Calculated properties

Q: What does r2SCAN meta-GGA give for hcp-Ru STGB (11-23)[1-100] with Sn solute (solute on the Ru site 1.2 Å away from the interface plane, boundary area of 0.83 nm² per solute atom) (remark: this method missed its lab check)?
A: The segregation energy from substitutional solution in bulk ruthenium (negative when the solute is bound) is -0.79 eV.